4H-silicon carbide, P atom occupying a Si lattice site adjacent to a Be atom occupying a Si lattice site, most favourable atomic arrangement for each defect charge; HSE06 (remark: not checked against measurements); relaxation volume (charge 0): -3.0 Å³; slope of the formation energy with tensile biaxial strain in the (001) plane (charge 0): 93 meV/%; slope of the formation energy with tensile strain under uniaxial stress along [100] (charge 0, minimum over orientations): 21 meV/%; slope of the formation energy with tensile strain under uniaxial stress along [100] (charge 0, maximum over orientations): 46 meV/%